Crystal  Space group  System  Theory  Mean Ir 4f7/2 core-level shift due to screening [eV]
Ac₃RhIr₂Sn₃ intermetallic  #189  element: Ir  r2SCAN  0.22